According to DFT (LDA), C$_4$H$_{12}$Br$_4$CuN$_2$ [C2/c] (pressure: 12 GPa) has a calculated E$_g$ of 0.22 eV.
At the DFT-PBEsol level, Cd$_4$HfSc$_3$ [P4/mmm] (at the lattice parameters of Sc$_3$HfZn$_4$) shows a C$_{44}$ of 101.6 GPa and a ν$_{VRH}$ of 0.371.
According to DFT-PBEsol, yttrium monoaluminate [Pnma] (+3% biaxial (100) strain at constant perpendicular cell length) has a harmonic mean of the directional hole effective masses of 1.016 m_e, a strain energy per atom of 25.73 meV atom⁻¹ and an average in-plane normal stress (+ tensile, − compressive) of 12.81 GPa.
According to LAK, GaAlPd$_2$Mg$_6$ [Pmm2] has a density of electronic states g(E) within roughly 0.2 eV on either side of the Fermi level of 0.335 states/eV per atom.
According to r²SCAN+D3(BJ), tetrafluorogermane [C2/c] has an electron effective mass m* of 0.71 m_e.
At the r²SCAN+rVV10 level, Ti$_2$Se$_3$ [R-3m] shows an a of 3.623 Å, a c of 27.07 Å, a D$_{calc}$ of 5.385 g/cc, a mean distance to the closest neighbouring atom of 2.559 Å, a shortest Ti nearest-neighbour distance of 2.550 Å and a largest Ti–ligand distance in the first coordination shell of 2.598 Å.
At the DFT-r2SCAN level, Hg3PbS2Se2 [Cmm2] shows a ΔH$_f$ of -0.25 eV per atom.
At the DFT (LDA) level, PbIn$_2$F$_4$ [I4/mmm] shows an incompressibility of 38 GPa.
According to OFR2, Zn$_4$Pt$_3$ [R-3m] has a ΔH$_f$ of -0.46 eV per atom.
At the PET-OMat-S (machine-learned potential) level, Sn$_2$ZnPbSeS$_3$ [Cm] (remark: doubtful: it relaxed to a cell whose proportions differ from the given one's by over 8%) shows a frequency of the lowest Γ-point optical mode (negative values denote imaginary frequencies) of 34.54 cm-1.
At the DFT-PBEsol level, BeLi2F4 [I-42m] shows an electron effective mass m* of 0.74 m_e.
At the PET-OMat-S (machine-learned potential) level, Al$_2$CuTiIr$_2$ [P4mm] shows an incompressibility of 162 GPa.